BaSrAuSn (F-43m) by DFT (r2SCAN) => theoretical density 6.78 g cm⁻³, signed distance to the hull of all other phases (positive above) 140 meV per atom, cohesive energy Ec 3.32 eV atom⁻¹, DOS at the Fermi level 0.91 per eV per atom
Ba3Cd2Zn4O9 (C2/m) by DFT (r2SCAN) => theoretical density 6.74 g cm⁻³, signed distance to the hull of all other phases (positive above) 39 meV per atom, cohesive energy Ec 4.14 eV atom⁻¹
CaNi2B2 (I4/mmm) by DFT (r2SCAN) => theoretical density 4.82 g cm⁻³, cohesive energy Ec 5.05 eV atom⁻¹, DOS at the Fermi level 0.414 per eV per atom
NaN3 (R-3m) by r²SCAN+rVV10 => theoretical density 1.93 g cm⁻³, signed distance to the hull of all other phases (positive above) -12 meV per atom, cohesive energy Ec 4.05 eV atom⁻¹ [observed: density = 1.846 g/cm³ (F5_1, trigonal)]
NaTmF4 (I41/amd) by DFT (r2SCAN) => theoretical density 5.95 g cm⁻³, signed distance to the hull of all other phases (positive above) 17 meV per atom
half-Heusler LiAlSi by r²SCAN+rVV10 => theoretical density 2.00 g cm⁻³, signed distance to the hull of all other phases (positive above) -96 meV per atom, cohesive energy Ec 3.64 eV atom⁻¹
LuCdO(BO3) (Pnma) by DFT (r2SCAN) => theoretical density 7.03 g cm⁻³, signed distance to the hull of all other phases (positive above) 20 meV per atom, cohesive energy Ec 6.00 eV atom⁻¹
In2Hf4N3 (P-3m1) by DFT (r2SCAN) => theoretical density 11.89 g cm⁻³, signed distance to the hull of all other phases (positive above) 62 meV per atom, cohesive energy Ec 6.27 eV atom⁻¹, DOS at the Fermi level 0.35 per eV per atom
CeNiGa (Pnma) by DFT (r2SCAN) => theoretical density 8.10 g cm⁻³, signed distance to the hull of all other phases (positive above) 26 meV per atom, cohesive energy Ec 4.40 eV atom⁻¹, DOS at the Fermi level 1.18 per eV per atom
MgAl2Se4 (I-4) by r²SCAN+rVV10 => theoretical density 3.72 g cm⁻³, signed distance to the hull of all other phases (positive above) -20 meV per atom, cohesive energy Ec 4.02 eV atom⁻¹
Cs2Zr2O5 (C2/m) by DFT (r2SCAN) => theoretical density 4.72 g cm⁻³, signed distance to the hull of all other phases (positive above) 34 meV per atom, cohesive energy Ec 5.99 eV atom⁻¹
Sc2MgZrAs4 (I4/mmm) by DFT (r2SCAN) => theoretical density 5.07 g cm⁻³, signed distance to the hull of all other phases (positive above) 33 meV per atom, cohesive energy Ec 4.64 eV atom⁻¹, DOS at the Fermi level 0.12 per eV per atom
Tb2Ni2B2C2H (Pm), no spin by DFT (r2SCAN) => theoretical density 8.14 g cm⁻³, DOS at the Fermi level 0.265 per eV per atom
Ca3MgV2O9 (P-3c1) by DFT (r2SCAN) => theoretical density 3.94 g cm⁻³, signed distance to the hull of all other phases (positive above) 67 meV per atom, cohesive energy Ec 5.85 eV atom⁻¹
Ba(BrO3)2 (Fdd2) by DFT (r2SCAN) => theoretical density 4.00 g cm⁻³, signed distance to the hull of all other phases (positive above) 131 meV per atom, cohesive energy Ec 3.15 eV atom⁻¹
BaLaBi (I4/mmm) by DFT-PBE => theoretical density 6.65 g cm⁻³, signed distance to the hull of all other phases (positive above) 18 meV per atom, cohesive energy Ec 3.66 eV atom⁻¹, DOS at the Fermi level 1.21 per eV per atom
YIn3Te4 (Pm-3m) by r²SCAN+rVV10 => theoretical density 6.38 g cm⁻³, signed distance to the hull of all other phases (positive above) 91 meV per atom, cohesive energy Ec 3.50 eV atom⁻¹, DOS at the Fermi level 0.42 per eV per atom
V3GeN (Cmcm) by DFT (r2SCAN) => theoretical density 6.78 g cm⁻³, signed distance to the hull of all other phases (positive above) 15 meV per atom, cohesive energy Ec 5.34 eV atom⁻¹, DOS at the Fermi level 0.73 per eV per atom
Ni2RhCu3Be4 (P4/mmm) by DFT (r2SCAN) => theoretical density 7.53 g cm⁻³, signed distance to the hull of all other phases (positive above) 43 meV per atom, cohesive energy Ec 4.49 eV atom⁻¹, DOS at the Fermi level 0.33 per eV per atom
Nb2MoB6 (P6/mmm) by DFT (r2SCAN) => theoretical density 7.04 g cm⁻³, cohesive energy Ec 6.76 eV atom⁻¹, DOS at the Fermi level 0.324 per eV per atom
bcc V by DFT (r2SCAN) => theoretical density 6.38 g cm⁻³, signed distance to the hull of all other phases (positive above) 0 meV per atom, cohesive energy Ec 4.67 eV atom⁻¹, DOS at the Fermi level 1.67 per eV per atom [observed: density = 6100 kg/m³ (at STP), cohesive energy = 515 kJ/mol, or 5.34 eV per atom (heat of sublimation)]
KRh2Ge2 (I4/mmm) by DFT (r2SCAN) => theoretical density 6.36 g cm⁻³, cohesive energy Ec 4.40 eV atom⁻¹, DOS at the Fermi level 0.353 per eV per atom
PbHfGeTe4 (P2_1/m) by DFT (r2SCAN) => theoretical density 6.70 g cm⁻³, signed distance to the hull of all other phases (positive above) 53 meV per atom, cohesive energy Ec 3.70 eV atom⁻¹
LaSCl (R-3m) by r²SCAN+rVV10 => theoretical density 4.27 g cm⁻³, cohesive energy Ec 5.54 eV atom⁻¹ [observed: LaSCl (orthorhombic, α-CeSI type, Pbca): density = 4.16 g/cm³ (X-ray density, X-ray powder diffraction)]
SmPdAu2 (Pmmn) by DFT (r2SCAN) => theoretical density 13.86 g cm⁻³, signed distance to the hull of all other phases (positive above) 11 meV per atom, DOS at the Fermi level 0.32 per eV per atom
BaYCuTe3 (Cmcm) by r²SCAN+rVV10 => theoretical density 6.03 g cm⁻³, cohesive energy Ec 4.52 eV atom⁻¹
Sc3Mg2Hf2Al13 (P4/mmm) by DFT (r2SCAN) => theoretical density 4.24 g cm⁻³, signed distance to the hull of all other phases (positive above) 32 meV per atom, cohesive energy Ec 4.16 eV atom⁻¹, DOS at the Fermi level 0.30 per eV per atom
LiReO2F4 (P-42_1m) by r²SCAN+rVV10 => theoretical density 5.29 g cm⁻³, signed distance to the hull of all other phases (positive above) -31 meV per atom, cohesive energy Ec 4.81 eV atom⁻¹
Tm5Pd2Pb (I4/mcm) by DFT (r2SCAN) => theoretical density 10.63 g cm⁻³, signed distance to the hull of all other phases (positive above) 17 meV per atom, DOS at the Fermi level 0.78 per eV per atom
ThTeI2 (C2/m) by r²SCAN+D4 => theoretical density 6.72 g cm⁻³, signed distance to the hull of all other phases (positive above) 1 meV per atom
CsLiCl2 (P4/nmm) by r²SCAN+rVV10 => theoretical density 3.16 g cm⁻³, signed distance to the hull of all other phases (positive above) 3 meV per atom, cohesive energy Ec 3.49 eV atom⁻¹
KBiCo2O6 (C2/m), non-spin-polarized by DFT (r2SCAN) => theoretical density 5.14 g cm⁻³, cohesive energy Ec 4.27 eV atom⁻¹